Relaxed structures from a DFT study of a Si vacancy near the interface of SiO2 on Si0.5Ge0.5(001) strained to Si

They can include metastable forms and reference structures, such as a clean host or a free molecule. Learned potentials proposed many of the starting structures, and made any amorphous part.

A periodic cell (Ge44H6O69Si88), relaxed in r2SCAN:
207
Lattice="10.8886 0 0 0 10.8886 0 0.5626 0.159 30.5215" pbc="T T T"
O 2.86 8.112 0.129
O 8.369 2.636 0.26
Si 4.38 4.089 0.588
Si 1.686 7.035 0.578
Si 3.93 9.279 0.618
Si 1.282 1.253 0.666
Si 9.155 9.098 0.736
Si 7.272 1.509 0.767
Si 7.5 7.343 0.769
Si 9.433 3.753 0.854
Si 2.798 5.35 1.867
Ge 5.703 2.773 2.046
Si 8.303 5.481 2.008
Ge 0.142 8.202 1.968
Ge 5.613 8.21 1.966
Si 2.77 10.852 1.968
Si 8.278 10.799 2.131
Ge 0.081 2.599 2.201
Ge 4.196 6.737 3.325
Ge 4.185 1.367 3.355
Si 1.521 4.061 3.413
Si 1.487 9.536 3.443
Si 7.003 4.142 3.485
Ge 9.7 6.781 3.451
Si 6.874 9.539 3.509
Ge 9.601 1.246 3.597
Si 2.883 2.755 4.818
Si 2.879 8.169 4.774
Si 8.303 8.189 4.835
Si 8.312 2.762 4.891
Ge 0.171 5.392 4.879
Ge 5.554 5.424 4.867
Ge 5.521 10.898 4.888
Ge 0.147 10.798 4.961
Ge 1.546 1.382 6.271
Ge 6.951 1.396 6.288
Si 4.189 4.081 6.28
Si 9.662 4.071 6.302
Ge 1.565 6.818 6.257
Ge 6.97 6.822 6.273
Si 4.16 9.514 6.264
Si 9.613 9.486 6.321
Ge 0.167 2.758 7.726
Ge 5.588 2.784 7.713
Si 2.873 5.433 7.698
Si 8.31 5.42 7.682
Ge 0.155 8.18 7.701
Ge 5.586 8.227 7.7
Si 2.847 10.866 7.685
Si 8.292 10.878 7.696
Ge 4.185 1.381 9.088
Ge 9.635 1.369 9.132
Si 1.554 4.102 9.134
Si 6.988 4.113 9.125
Ge 4.195 6.832 9.132
Ge 9.66 6.784 9.109
Si 1.517 9.547 9.115
Si 6.973 9.562 9.132
Si 2.912 2.787 10.541
Ge 5.619 5.459 10.54
Si 2.843 8.232 10.548
Si 8.342 8.202 10.5
Ge 5.559 10.907 10.518
Si 8.315 2.785 10.552
Ge 11.05 5.417 10.551
Ge 11.043 10.877 10.552
Ge 1.582 1.391 11.942
Ge 6.92 1.425 11.947
Si 9.661 9.511 11.94
Si 4.179 9.593 11.942
Si 9.671 4.106 11.98
Si 4.237 4.151 11.97
Ge 1.53 6.817 11.992
Ge 7.019 6.853 11.956
Si 8.245 10.836 13.246
Ge 5.593 8.273 13.299
Ge 5.585 2.848 13.442
Ge 11.104 2.783 13.352
Si 2.951 5.502 13.41
Si 8.354 5.474 13.396
Ge 10.999 8.174 13.437
Si 2.881 10.909 13.417
Ge 9.643 1.276 14.554
Si 6.928 9.577 14.75
Si 1.603 4.153 14.766
Si 7.051 4.176 14.839
Ge 4.316 6.956 14.84
Si 1.606 9.46 14.793
Ge 4.172 1.467 14.87
Ge 9.561 6.847 14.963
Si 10.946 10.732 15.924
Si 8.49 2.745 16.025
Ge 5.726 0.155 16.168
Ge 0.302 5.528 16.212
Si 3.03 3.029 16.313
Ge 5.848 5.703 16.269
Si 8.074 8.285 16.344
Si 3.061 8.361 16.368
O 1.035 0.967 16.609
Si 10.156 3.719 17.329
Si 7.414 1.262 17.435
Si 4.24 4.603 17.481
Si 9.426 9.78 17.458
Si 1.929 6.684 17.554
Si 4.248 10.099 17.727
Si 0.809 2.051 17.785
O 2.322 2.651 17.801
H 3.093 0.111 17.95
O 8.461 0.12 17.997
O 3.064 5.61 18.043
Ge 6.755 7.024 18.223
O 6.802 2.033 18.728
H 9.653 4.029 18.677
O 5.045 4.014 18.77
O 10.037 8.999 18.769
O 1.189 7.278 18.879
O 11.212 1.2 19.068
O 5.08 10.133 19.16
O 9.674 6.411 19.425
Si 6.335 3.372 19.491
O 5.33 7.254 19.468
Si 10.669 7.707 19.528
O 7.601 4.396 19.617
Si 8.172 5.915 19.842
Si 10.835 1.289 20.634
Si 5.389 10.387 20.739
O 9.227 1.27 20.88
O 5.83 2.949 20.947
Si 4.884 7.434 21.027
O 10.971 8.174 21.049
O 6.932 10.812 21.037
O 0.59 2.66 21.162
O 0.552 10.837 21.321
O 4.492 0.694 21.363
O 8.175 6.146 21.449
O 3.35 6.97 21.374
O 3.208 2.937 21.527
O 5.037 8.994 21.469
Si 8.314 0.268 21.787
Si 4.637 2.252 21.784
O 1.615 5 21.808
Si 10.725 9.516 21.929
Si 1.733 3.388 22.036
O 9.123 9.763 21.973
O 5.759 6.575 22.095
Si 2.528 6.145 22.504
Si 7.138 6.016 22.696
O 6.973 4.476 23.184
O 8.167 0.948 23.252
O 5.131 2.466 23.314
O 11.301 9.328 23.418
O 3.549 5.347 23.494
O 1.634 7.054 23.495
O 1.432 2.925 23.55
O 7.663 6.918 23.939
Si 6.137 3.448 24.13
H 1.869 3.362 24.289
Si 0.688 8.039 24.349
O 10.165 7.337 24.69
Si 8.007 1.18 24.846
O 7.112 2.518 25.02
Si 3.884 5.161 25.056
O 5.26 4.338 25.154
Si 8.657 7.111 25.206
O 7.264 10.748 25.434
O 9.406 1.467 25.644
O 2.668 4.29 25.719
O 1.379 8.489 25.731
O 4.05 6.592 25.764
O 8.654 5.722 26.046
O 8.165 8.364 26.136
O 5.592 8.733 26.183
H 2.76 10.545 26.25
Si 7.015 9.488 26.419
O 0.797 2.647 26.577
Si 10.166 2.146 26.917
Si 4.618 7.626 26.869
Si 2.154 9.357 26.862
Si 2.066 3.542 27.033
O 9.35 3.482 27.382
Si 8.987 5.067 27.484
O 3.336 8.408 27.488
O 3.207 2.606 27.694
O 5.392 4.084 27.883
O 6.992 10.106 27.931
O 5.465 6.761 27.961
O 1.113 9.836 28.015
O 10.285 1.007 28.079
O 1.678 4.679 28.107
O 10.235 5.901 28.138
O 5.411 1.374 28.224
O 7.672 5.264 28.403
Si 4.627 2.771 28.454
Si 6.073 5.388 28.58
Si 11.019 10.726 28.95
Si 6.203 0.17 28.983
Si 0.617 5.452 29.046
O 9.946 9.743 29.682
O 1.418 6.665 29.768
O 5.139 10.148 29.808
H 7.746 7.263 29.864
O 7.26 0.88 29.977
O 4.455 3.084 30.042
O 10.923 4.423 30.137
O 0.951 0.477 30.183
O 5.736 5.354 30.175
H 2.479 2.4 30.318

A periodic cell (Ge44H6O69Si88, charge -2), relaxed in r2SCAN:
207
Lattice="10.8886 0 0 0 10.8886 0 0.5626 0.159 30.5215" pbc="T T T"
O 2.869 8.166 0.136
O 8.377 2.678 0.247
Si 1.704 7.091 0.611
Si 3.935 9.326 0.646
Si 1.329 1.221 0.712
Si 4.389 4.136 0.658
Si 7.286 1.552 0.774
Si 7.505 7.353 0.77
Si 9.145 9.097 0.752
Si 9.447 3.776 0.871
Si 2.793 5.389 1.88
Ge 5.619 8.228 1.945
Si 8.309 5.493 2.002
Ge 0.139 8.23 1.974
Si 2.815 10.877 2.022
Ge 5.719 2.795 2.062
Si 8.277 10.817 2.111
Ge 0.097 2.601 2.182
Ge 4.2 6.763 3.311
Ge 4.217 1.388 3.376
Si 1.522 4.069 3.392
Ge 9.707 6.791 3.432
Si 1.485 9.553 3.442
Si 7.016 4.163 3.478
Si 6.877 9.554 3.478
Ge 9.604 1.254 3.573
Si 2.87 8.171 4.745
Si 2.878 2.768 4.788
Ge 0.159 5.382 4.849
Ge 5.547 5.432 4.833
Si 8.299 8.198 4.781
Si 8.309 2.768 4.856
Ge 0.135 10.803 4.939
Ge 5.53 10.888 4.875
Ge 1.541 1.386 6.222
Ge 6.955 1.397 6.25
Si 4.178 4.087 6.237
Ge 1.557 6.81 6.21
Ge 6.97 6.832 6.212
Si 4.151 9.501 6.223
Si 9.648 4.064 6.263
Si 9.594 9.482 6.274
Ge 5.568 2.776 7.649
Si 2.856 5.424 7.642
Si 8.283 5.411 7.609
Ge 5.572 8.206 7.636
Ge 11.019 8.164 7.634
Si 2.83 10.849 7.615
Si 8.276 10.865 7.645
Ge 0.146 2.742 7.662
Ge 4.167 1.353 9.002
Si 1.527 4.087 9.049
Si 6.965 4.108 9.042
Ge 9.622 6.769 9.024
Si 1.494 9.53 9.029
Ge 9.618 1.353 9.064
Ge 4.188 6.81 9.061
Si 6.938 9.546 9.053
Si 2.872 2.744 10.426
Si 8.278 2.767 10.448
Ge 11.005 5.39 10.441
Si 2.832 8.219 10.439
Si 8.292 8.176 10.405
Ge 5.533 10.885 10.432
Ge 5.589 5.419 10.475
Ge 11.009 10.836 10.465
Ge 1.544 1.361 11.834
Ge 6.898 1.403 11.841
Ge 1.511 6.793 11.828
Si 9.61 9.476 11.835
Si 4.205 4.049 11.857
Si 9.615 4.092 11.864
Ge 6.971 6.843 11.874
Si 4.145 9.58 11.851
Si 8.202 10.809 13.142
Ge 11.035 2.741 13.209
Si 2.886 5.421 13.202
Ge 5.545 8.271 13.219
Si 8.296 5.434 13.282
Ge 10.963 8.115 13.26
Si 2.842 10.9 13.319
Ge 5.544 2.765 13.362
Ge 9.59 1.262 14.452
Si 1.547 4.098 14.582
Ge 4.257 6.787 14.602
Si 1.489 9.462 14.605
Si 6.917 4.193 14.714
Si 6.939 9.554 14.667
Ge 4.127 1.394 14.845
Ge 9.533 6.852 14.778
Si 10.868 10.712 15.832
Si 8.348 2.719 15.859
Ge 11.078 5.418 16.002
Si 2.887 8.164 16.007
Ge 5.964 5.903 16.114
Si 2.976 3.065 16.168
Si 8.002 8.118 16.155
Ge 5.641 10.91 16.192
O 0.985 0.861 16.622
Si 10.012 3.668 17.191
Si 4.244 4.712 17.222
Si 1.774 6.585 17.332
Si 9.298 9.74 17.259
Si 7.328 1.282 17.372
Si 4.453 9.238 17.422
O 2.225 2.708 17.638
Si 0.735 2.05 17.692
O 8.401 0.127 17.843
O 3.025 5.657 17.848
O 4.896 3.927 18.507
H 9.505 4.11 18.513
H 3.698 9.891 18.536
O 0.928 7.113 18.633
O 10.028 9.107 18.605
O 6.933 2.233 18.662
Ge 6.02 8.073 18.966
O 11.186 1.323 19.074
Si 6.262 3.583 19.27
O 7.266 4.875 19.265
O 9.258 6.683 19.307
Si 10.502 7.74 19.32
Si 7.718 6.373 19.74
O 6.309 9.689 19.838
O 4.837 7.32 20.162
Si 10.9 1.229 20.645
O 5.847 3.257 20.795
O 10.96 8.103 20.839
O 9.312 1.161 21.036
O 4.821 0.811 21.061
Si 5.746 10.362 21.182
O 0.664 10.73 21.201
O 0.664 2.547 21.291
O 7.734 6.385 21.381
O 3.287 2.88 21.471
Si 4.796 2.337 21.605
Si 4.58 7.675 21.697
Si 10.895 9.382 21.817
O 1.646 4.906 21.933
O 4.87 9.251 22
O 7.023 10.907 22.035
Si 1.846 3.284 22.091
O 3.047 7.266 22.064
O 9.325 9.663 22.124
Si 8.601 0.222 22.162
O 5.529 6.808 22.704
Si 2.359 6.037 22.843
Si 7.003 6.175 22.807
O 5.293 2.483 23.153
O 6.971 4.599 23.215
O 0.763 9.071 23.205
O 8.865 0.894 23.611
O 1.663 2.773 23.614
O 3.512 5.214 23.634
O 1.346 6.63 23.959
O 7.769 6.981 23.986
Si 6.214 3.447 24.07
H 2.089 3.239 24.34
Si 0.711 8.038 24.435
O 7.24 2.513 24.901
O 10.094 7.752 24.891
Si 8.141 1.176 25.014
O 5.305 4.205 25.183
Si 3.952 5.072 25.167
Si 8.649 7.221 25.308
O 7.239 10.774 25.452
O 1.494 8.669 25.686
O 2.736 4.229 25.839
O 4.141 6.52 25.846
O 9.325 1.445 26.082
O 8.772 5.8 26.093
O 5.487 8.809 26.219
O 8.016 8.359 26.286
H 2.91 10.623 26.433
Si 6.923 9.543 26.462
O 0.781 2.678 26.687
Si 4.596 7.641 26.922
Si 2.202 9.434 26.918
Si 2.05 3.567 27.139
Si 10.186 2.226 27.191
O 3.284 8.37 27.537
O 9.404 3.603 27.565
Si 9.007 5.179 27.567
O 3.153 2.627 27.848
O 5.311 4.181 27.94
O 1.097 9.909 28.009
O 6.923 10.178 27.956
O 1.642 4.771 28.122
O 5.461 6.854 28.053
O 5.412 1.472 28.251
O 10.211 6.04 28.257
O 10.402 1.168 28.403
O 7.633 5.338 28.394
Si 4.6 2.84 28.533
Si 6.048 5.46 28.639
Si 6.17 0.252 29.017
Si 0.616 5.536 29.104
Si 11.069 10.727 29.07
O 9.949 9.729 29.688
O 1.441 6.738 29.794
O 5.094 10.247 29.835
H 7.76 7.289 29.86
O 7.26 0.94 29.978
O 4.447 3.133 30.117
H 2.445 2.305 30.245
O 10.952 4.472 30.17
O 5.757 5.392 30.234
O 1.047 0.278 30.354

A periodic cell (Ge44H6O69Si88, charge -2), relaxed in r2SCAN:
207
Lattice="10.8886 0 0 0 10.8886 0 0.5626 0.159 30.5215" pbc="T T T"
O 2.887 8.132 0.142
O 8.382 2.644 0.245
Si 4.391 4.06 0.603
Si 1.734 7.044 0.608
Si 3.965 9.29 0.629
Si 1.319 1.203 0.67
Si 7.499 7.324 0.749
Si 9.17 9.049 0.721
Si 7.299 1.502 0.755
Si 9.447 3.739 0.882
Si 2.808 5.332 1.859
Ge 5.707 2.736 2.036
Si 8.291 5.467 1.991
Ge 0.145 8.18 1.964
Ge 5.622 8.191 1.953
Si 2.81 10.855 1.981
Si 8.29 10.774 2.092
Ge 0.088 2.552 2.186
Ge 4.183 6.728 3.301
Ge 4.191 1.361 3.364
Si 1.505 4.046 3.38
Ge 9.682 6.77 3.428
Si 1.471 9.539 3.414
Si 6.981 4.136 3.457
Si 6.867 9.538 3.473
Ge 9.583 1.223 3.573
Si 2.842 8.152 4.728
Si 2.854 2.749 4.786
Si 8.278 2.746 4.845
Ge 0.139 5.367 4.84
Ge 5.522 5.41 4.832
Si 8.277 8.181 4.793
Ge 0.118 10.78 4.932
Ge 5.506 10.873 4.867
Ge 1.498 1.382 6.22
Ge 6.91 1.396 6.246
Si 4.141 4.079 6.238
Si 9.611 4.06 6.249
Ge 1.516 6.812 6.205
Ge 6.922 6.826 6.212
Si 4.109 9.492 6.208
Si 9.566 9.479 6.277
Si 2.811 5.425 7.641
Si 8.24 5.413 7.603
Ge 5.518 8.204 7.638
Ge 10.979 8.162 7.645
Si 2.785 10.846 7.609
Si 8.235 10.871 7.642
Ge 10.988 2.742 7.664
Ge 5.522 2.77 7.659
Ge 4.102 1.358 9.005
Si 6.908 4.124 9.046
Ge 9.559 6.783 9.028
Si 1.444 9.543 9.037
Si 6.875 9.567 9.047
Ge 9.561 1.366 9.07
Si 1.471 4.099 9.055
Ge 4.129 6.814 9.071
Si 2.808 2.751 10.437
Ge 10.943 5.412 10.443
Si 8.214 8.197 10.401
Ge 5.465 10.902 10.445
Si 8.217 2.791 10.457
Ge 5.524 5.425 10.488
Si 2.777 8.234 10.453
Ge 10.952 10.857 10.472
Ge 6.803 1.459 11.848
Ge 1.426 6.828 11.829
Si 9.513 9.515 11.822
Ge 1.478 1.38 11.856
Si 4.125 4.069 11.873
Si 9.554 4.116 11.874
Ge 6.885 6.876 11.878
Si 4.079 9.601 11.874
Si 8.106 10.869 13.13
Ge 10.965 2.768 13.229
Si 2.8 5.454 13.2
Ge 10.892 8.188 13.237
Si 8.224 5.479 13.275
Ge 5.452 8.274 13.256
Si 2.751 10.901 13.349
Ge 5.443 2.783 13.41
Ge 9.486 1.313 14.463
Si 1.476 4.133 14.597
Ge 4.022 6.911 14.636
Si 1.425 9.438 14.647
Si 6.87 4.227 14.718
Ge 9.52 6.861 14.739
Si 6.807 9.653 14.652
Ge 4.036 1.377 14.906
Si 10.835 10.796 15.812
Si 8.287 2.781 15.907
Ge 11.046 5.479 16.023
Si 8.136 8.345 16.035
Ge 5.643 5.81 16.054
Si 2.885 8.384 16.148
Si 2.898 3.087 16.189
Ge 5.511 10.891 16.292
O 0.929 1.023 16.511
Si 9.948 3.753 17.219
Si 4.06 4.724 17.345
Si 1.677 6.739 17.349
Si 9.312 9.897 17.322
Si 7.21 1.334 17.361
Ge 6.66 7.38 17.631
Si 0.666 2.117 17.678
O 2.161 2.76 17.672
O 8.337 0.231 17.861
O 2.874 5.733 17.901
Si 5.096 9.257 18.038
H 9.434 4.22 18.528
O 6.727 2.234 18.65
O 4.751 4.024 18.649
O 0.719 7.153 18.629
H 3.811 8.937 18.716
O 9.927 9.208 18.678
O 11.177 1.279 19.012
Si 6.138 3.575 19.346
O 5.811 10.128 19.325
O 7.218 4.772 19.361
Si 10.349 7.814 19.406
O 9.049 6.862 19.518
Si 7.502 6.308 19.907
O 6.011 7.021 20.347
Si 10.939 1.339 20.597
O 5.747 3.188 20.867
O 10.948 8.239 20.875
Si 5.653 10.461 20.884
O 9.36 1.364 20.983
O 0.746 2.697 21.103
O 4.613 0.775 21.23
O 0.662 10.867 21.255
O 7.045 0.145 21.47
O 7.945 5.978 21.513
Si 5.178 7.521 21.633
O 3.613 7.041 21.662
O 5.188 9.139 21.71
Si 4.755 2.297 21.766
O 3.269 2.892 21.794
O 1.788 5.055 21.786
Si 10.835 9.526 21.835
Si 8.526 0.391 21.974
Si 1.784 3.441 22.074
O 9.262 9.842 22.058
Si 2.677 6.128 22.606
O 5.887 6.865 22.945
Si 7.294 6.039 22.961
O 5.417 2.385 23.255
O 0.586 9.247 23.29
O 8.539 1.057 23.45
O 7.074 4.533 23.546
O 1.261 3.1 23.568
O 3.635 5.228 23.567
O 1.765 6.979 23.635
O 8.223 6.905 23.974
Si 6.223 3.364 24.257
H 1.693 3.513 24.322
Si 0.932 8.13 24.387
Si 8.133 1.152 24.994
Si 3.931 5.063 25.127
O 10.508 7.509 25.091
O 7.164 2.43 25.192
O 5.18 4.072 25.275
Si 8.968 7.134 25.364
O 7.391 10.661 25.442
O 1.786 8.818 25.571
O 2.619 4.34 25.78
O 4.191 6.487 25.829
O 9.462 1.409 25.895
O 8.875 5.706 26.139
O 5.709 8.658 26.187
O 8.295 8.318 26.277
Si 7.12 9.429 26.453
H 3.086 10.698 26.623
O 0.861 2.614 26.664
Si 4.733 7.568 26.895
Si 2.382 9.449 26.93
Si 10.255 2.13 27.095
Si 2.113 3.537 27.089
O 3.46 8.363 27.521
O 9.464 3.478 27.557
Si 9.104 5.063 27.593
O 3.301 2.611 27.665
O 5.508 4.068 27.932
O 7.032 10.082 27.948
O 5.571 6.747 28.025
O 1.194 9.791 27.999
O 5.465 1.364 28.22
O 1.746 4.63 28.211
O 10.322 5.925 28.248
O 10.429 1.018 28.267
Si 4.698 2.766 28.457
O 7.763 5.264 28.468
Si 6.166 5.372 28.642
Si 6.242 0.157 28.983
Si 11.123 10.632 29.004
Si 0.702 5.445 29.127
O 10.005 9.649 29.657
O 1.504 6.68 29.782
H 7.732 7.284 29.841
O 5.165 10.157 29.811
O 7.308 0.875 29.956
O 4.455 3.076 30.036
H 2.427 2.319 30.224
O 10.997 4.434 30.222
O 5.798 5.321 30.225
O 1.064 0.263 30.287

A periodic cell (Ge44H6O69Si88, charge -2), relaxed in r2SCAN:
207
Lattice="10.8886 0 0 0 10.8886 0 0.5626 0.159 30.5215" pbc="T T T"
O 2.858 8.141 0.133
O 8.37 2.65 0.245
Si 4.395 4.125 0.639
Si 1.69 7.064 0.597
Si 3.93 9.303 0.632
Si 1.313 1.225 0.71
Si 9.136 9.089 0.743
Si 7.275 1.526 0.768
Si 9.441 3.76 0.845
Si 7.496 7.336 0.756
Si 2.793 5.37 1.872
Ge 5.613 8.209 1.945
Si 8.305 5.48 1.992
Ge 0.131 8.212 1.965
Si 2.803 10.861 2.006
Ge 5.713 2.779 2.058
Si 8.27 10.802 2.117
Ge 0.089 2.604 2.183
Ge 4.195 6.743 3.311
Ge 4.206 1.369 3.371
Si 1.52 4.061 3.4
Ge 9.7 6.775 3.434
Si 1.478 9.537 3.433
Si 7.013 4.146 3.476
Si 6.868 9.536 3.487
Ge 9.603 1.244 3.571
Si 2.861 8.156 4.743
Si 2.873 2.748 4.8
Ge 5.547 5.418 4.84
Si 8.291 8.177 4.803
Si 8.306 2.749 4.863
Ge 0.161 5.379 4.858
Ge 0.134 10.791 4.939
Ge 5.522 10.878 4.881
Ge 1.534 1.368 6.239
Si 4.181 4.069 6.247
Ge 1.556 6.804 6.224
Ge 6.958 6.814 6.235
Si 4.138 9.487 6.222
Ge 6.948 1.383 6.26
Si 9.65 4.051 6.267
Si 9.597 9.469 6.283
Si 8.286 5.395 7.629
Si 2.828 10.833 7.634
Ge 0.141 2.728 7.682
Ge 5.566 2.757 7.672
Si 2.857 5.41 7.655
Ge 5.552 8.195 7.65
Ge 11.022 8.155 7.656
Si 8.274 10.853 7.656
Ge 4.163 1.335 9.027
Ge 9.63 6.753 9.044
Ge 9.616 1.333 9.086
Si 1.534 4.07 9.068
Si 6.967 4.087 9.072
Ge 4.185 6.789 9.089
Si 1.499 9.517 9.061
Si 6.925 9.54 9.059
Si 8.276 8.162 10.4
Si 2.871 2.726 10.458
Si 8.279 2.744 10.488
Ge 5.586 5.393 10.503
Ge 11.021 5.377 10.466
Si 2.837 8.203 10.476
Ge 11.012 10.831 10.497
Ge 5.532 10.876 10.468
Si 9.569 9.47 11.825
Ge 1.557 1.342 11.879
Ge 6.887 1.398 11.898
Si 4.203 4.032 11.896
Si 9.644 4.061 11.891
Ge 1.514 6.779 11.869
Ge 6.978 6.824 11.884
Si 4.15 9.565 11.891
Ge 10.942 8.137 13.232
Ge 5.574 8.251 13.24
Si 8.191 10.789 13.184
Ge 11.056 2.726 13.27
Si 2.912 5.416 13.254
Si 8.319 5.417 13.286
Ge 5.503 2.727 13.433
Si 2.844 10.875 13.371
Ge 9.588 1.242 14.498
Si 1.586 4.083 14.644
Ge 4.174 6.911 14.649
Si 1.494 9.376 14.609
Si 6.995 4.132 14.722
Si 6.844 9.614 14.719
Ge 9.62 6.776 14.764
Ge 4.196 1.268 14.954
Si 10.935 10.701 15.84
Si 8.345 2.652 15.955
Si 8.222 8.265 16.048
Ge 11.157 5.426 16.083
Ge 5.77 5.718 16.057
Si 2.982 8.388 16.09
Si 3.019 2.98 16.204
Ge 5.435 10.607 16.426
O 1.068 0.863 16.584
Si 10.059 3.633 17.183
Si 7.214 1.131 17.335
Si 4.196 4.63 17.325
Si 1.878 6.713 17.293
Si 9.395 9.784 17.338
Si 0.774 2.022 17.675
O 2.269 2.668 17.695
Ge 6.819 7.253 17.707
O 3.049 5.684 17.864
O 8.389 10.967 17.889
H 3.862 8.831 18.445
O 4.962 4.01 18.633
H 9.641 4.01 18.55
O 1.073 7.233 18.641
O 6.777 2.042 18.659
O 9.965 9.014 18.684
Si 5.222 8.561 18.933
O 11.204 1.253 19.033
Si 6.3 3.429 19.32
O 7.503 4.53 19.371
O 9.53 6.466 19.41
Si 10.61 7.691 19.369
Si 7.938 6.095 19.589
O 5.801 9.906 19.717
O 5.018 7.464 20.189
Si 10.92 1.271 20.605
O 5.868 3.126 20.85
O 11.03 8.137 20.886
O 9.332 1.234 20.992
O 0.68 2.627 21.182
O 7.716 6.35 21.215
Si 5.597 10.455 21.218
O 0.675 10.796 21.226
O 4.605 0.833 21.339
O 3.276 3.048 21.513
Si 4.73 2.4 21.718
Si 4.679 7.69 21.742
Si 10.896 9.442 21.818
O 7.019 10.958 21.79
O 1.596 5.014 21.913
O 3.133 7.283 22.034
Si 8.576 0.278 22.064
Si 1.791 3.389 22.053
O 4.958 9.251 22.115
O 9.313 9.725 22.066
Si 7.106 6.148 22.693
O 5.611 6.762 22.69
Si 2.37 6.103 22.823
O 7.066 4.586 23.165
O 0.718 9.172 23.241
O 5.233 2.596 23.256
O 8.729 0.941 23.532
O 1.537 2.868 23.565
O 3.486 5.24 23.626
O 7.936 6.97 23.829
O 1.388 6.738 23.937
Si 6.248 3.536 24.093
H 2.025 3.267 24.292
Si 0.734 8.12 24.452
O 7.225 2.566 24.946
Si 8.101 1.205 24.981
O 10.147 7.786 24.971
O 5.389 4.397 25.171
Si 3.952 5.119 25.154
Si 8.675 7.228 25.236
O 7.196 10.806 25.431
O 1.55 8.76 25.677
O 2.797 4.187 25.825
O 4.039 6.57 25.847
O 9.341 1.435 25.999
O 8.752 5.812 26.04
O 7.958 8.357 26.166
O 5.444 8.828 26.21
Si 6.892 9.55 26.416
H 2.94 10.684 26.532
O 0.789 2.666 26.65
Si 4.56 7.658 26.924
Si 2.217 9.481 26.955
Si 10.181 2.219 27.127
Si 2.063 3.548 27.113
O 9.393 3.598 27.485
Si 8.995 5.175 27.506
O 3.277 8.399 27.583
O 3.14 2.602 27.855
O 5.302 4.15 27.919
O 6.927 10.159 27.926
O 5.443 6.832 28.016
O 1.078 9.917 28.026
O 1.638 4.761 28.081
O 5.405 1.444 28.244
O 10.203 6.021 28.213
O 7.623 5.327 28.342
O 10.367 1.167 28.352
Si 4.594 2.813 28.526
Si 6.038 5.44 28.601
Si 6.171 0.22 28.999
Si 0.603 5.512 29.067
Si 11.033 10.746 29.059
O 9.918 9.742 29.684
O 1.424 6.705 29.782
H 7.754 7.272 29.845
O 5.099 10.205 29.814
O 7.255 0.906 29.971
O 4.455 3.111 30.11
O 10.93 4.44 30.124
O 5.757 5.374 30.201
O 0.991 0.319 30.348
H 2.447 2.307 30.253
